Computed values

ZnMn₃N₂ (space group P6₃/mmc) was studied in r²SCAN, where its ⟨q_Bader⟩(Zn) equals -0.29 e, its ⟨q_Bader⟩(Mn) equals 1.13 e and its ⟨q_Bader⟩(N) equals -1.55 e.

Within r2SCAN+rVV10, K₃ScU₂Se₆ (space group C2/m) is found to have a ⟨q_Bader⟩(K) of 0.79 e, a ⟨q_Bader⟩(Sc) of 1.80 e, a ⟨q_Bader⟩(U) of 1.84 e and a ⟨q_Bader⟩(Se) of -1.31 e.

Within r²SCAN, Ba₇BrClF₁₂ (space group P6̄) is found to have a ⟨q_Bader⟩(Ba) of 1.69 e, a ⟨q_Bader⟩(Br) of -0.78 e, a ⟨q_Bader⟩(Cl) of -0.82 e and a ⟨q_Bader⟩(F) of -0.85 e.

Rb₂CrBr₂Cl₂ (space group Cmce) was studied in r2SCAN+U+rVV10, where its ⟨q_Bader⟩(Rb) equals 0.86 e, its ⟨q_Bader⟩(Cr) equals 1.34 e, its ⟨q_Bader⟩(Br) equals -0.75 e and its ⟨q_Bader⟩(Cl) equals -0.78 e.

Ca₂NiPd₄Ge₃ (space group P4̄m2) was studied in r²SCAN, where its ⟨q_Bader⟩(Ca) equals 1.43 e, its ⟨q_Bader⟩(Ni) equals -0.04 e, its ⟨q_Bader⟩(Pd) equals -0.70 e and its ⟨q_Bader⟩(Ge) equals -0.01 e.

Within r2SCAN+U, Ba₂NdCu₂NbO₈ (space group P4/mmm) is found to have a ⟨q_Bader⟩(Ba) of 1.59 e, a ⟨q_Bader⟩(Nd) of 2.20 e, a ⟨q_Bader⟩(Cu) of 1.10 e, a ⟨q_Bader⟩(Nb) of 2.86 e and a ⟨q_Bader⟩(O) of -1.30 e.

Li₂ScIO₆ (space group R3) was studied in r²SCAN, where its ⟨q_Bader⟩(Li) equals 0.90 e, its ⟨q_Bader⟩(Sc) equals 2.16 e, its ⟨q_Bader⟩(I) equals 3.73 e and its ⟨q_Bader⟩(O) equals -1.28 e.

Sr₂IrBiN (space group P4/mmm) was studied in r2SCAN+rVV10, where its ⟨q_Bader⟩(Sr) equals 1.40 e, its ⟨q_Bader⟩(Ir) equals -0.22 e, its ⟨q_Bader⟩(Bi) equals -1.30 e and its ⟨q_Bader⟩(N) equals -1.29 e.

ScFe₄Al₈ (space group I4/mmm) was studied in r²SCAN, where its ⟨q_Bader⟩(Sc) equals 1.51 e, its ⟨q_Bader⟩(Fe) equals -2.32 e and its ⟨q_Bader⟩(Al) equals 0.97 e.

Within r²SCAN, Sr₅PdAg₂ (space group Pbam) is found to have a ⟨q_Bader⟩(Sr) of 1.20 e, a ⟨q_Bader⟩(Pd) of -2.30 e and a ⟨q_Bader⟩(Ag) of -1.84 e.

La₃Ag₂Zn₂ (space group Immm) was studied in r²SCAN, where its ⟨q_Bader⟩(La) equals 1.20 e, its ⟨q_Bader⟩(Ag) equals -1.19 e and its ⟨q_Bader⟩(Zn) equals -0.61 e.

BaPtAsO6 (space group P312) was studied in r²SCAN, where its ⟨q_Bader⟩(Ba) equals 1.71 e, its ⟨q_Bader⟩(Pt) equals 1.80 e, its ⟨q_Bader⟩(As) equals 2.82 e and its ⟨q_Bader⟩(O) equals -1.06 e.

Within r2SCAN+rVV10, CaLa₂ScSe₄ (space group P2/m) is found to have a ⟨q_Bader⟩(Ca) of 1.42 e, a ⟨q_Bader⟩(La) of 1.51 e, a ⟨q_Bader⟩(Sc) of 1.64 e and a ⟨q_Bader⟩(Se) of -1.52 e.

CsAcPdO3 (space group C2/m) was studied in r²SCAN, where its ⟨q_Bader⟩(Cs) equals 0.81 e, its ⟨q_Bader⟩(Pd) equals 0.73 e, its ⟨q_Bader⟩(Ac) equals 2.22 e and its ⟨q_Bader⟩(O) equals -1.25 e.

Within r2SCAN+rVV10, Sr₃USc₂As₆ (space group C2/m) is found to have a ⟨q_Bader⟩(Sr) of 1.40 e, a ⟨q_Bader⟩(U) of 1.73 e, a ⟨q_Bader⟩(Sc) of 1.70 e and a ⟨q_Bader⟩(As) of -1.56 e.

Pd₆Zn₂Bi (space group C2/m) was studied in r²SCAN, where its ⟨q_Bader⟩(Pd) equals -0.25 e, its ⟨q_Bader⟩(Zn) equals 0.50 e and its ⟨q_Bader⟩(Bi) equals 0.54 e.

Hf2ZrCo (space group Cmcm) was studied in r²SCAN, where its ⟨q_Bader⟩(Hf) equals 0.59 e, its ⟨q_Bader⟩(Zr) equals 0.84 e and its ⟨q_Bader⟩(Co) equals -2.01 e.

BaPr₂ZnS₅ (space group I4/mcm) was studied in r²SCAN, where its ⟨q_Bader⟩(Ba) equals 1.54 e, its ⟨q_Bader⟩(Pr) equals 1.96 e, its ⟨q_Bader⟩(Zn) equals 0.94 e and its ⟨q_Bader⟩(S) equals -1.28 e.

Within r2SCAN+rVV10, BaGd₂Cl₈ (space group C2/m) is found to have a ⟨q_Bader⟩(Ba) of 1.66 e, a ⟨q_Bader⟩(Gd) of 2.13 e and a ⟨q_Bader⟩(Cl) of -0.74 e.

TlInCr2O8·2H2O (space group C2/m) was studied in r²SCAN, where its ⟨q_Bader⟩(Tl) equals 0.91 e, its ⟨q_Bader⟩(In) equals 2.11 e, its ⟨q_Bader⟩(Cr) equals 2.20 e, its ⟨q_Bader⟩(O) equals -1.00 e and its ⟨q_Bader⟩(H) equals 0.66 e.

La₅AlSe₄ (space group I4/m) was studied in r2SCAN+rVV10, where its ⟨q_Bader⟩(La) equals 1.49 e, its ⟨q_Bader⟩(Al) equals -1.57 e and its ⟨q_Bader⟩(Se) equals -1.47 e.

NaPu4Cl10 (space group I4/m) was studied in r2SCAN+U, where its ⟨q_Bader⟩(Na) equals 0.91 e, its ⟨q_Bader⟩(Pu) equals 1.74 e and its ⟨q_Bader⟩(Cl) equals -0.79 e.

Within r²SCAN, Hf₆TiSb₂ (space group P6̄2m) is found to have a ⟨q_Bader⟩(Hf) of 0.75 e, a ⟨q_Bader⟩(Ti) of -0.78 e and a ⟨q_Bader⟩(Sb) of -1.85 e.

Ag₃Mo₂O₈ (space group Cmce) was studied in r²SCAN, where its ⟨q_Bader⟩(Ag) equals 0.91 e, its ⟨q_Bader⟩(Mo) equals 2.67 e and its ⟨q_Bader⟩(O) equals -1.01 e.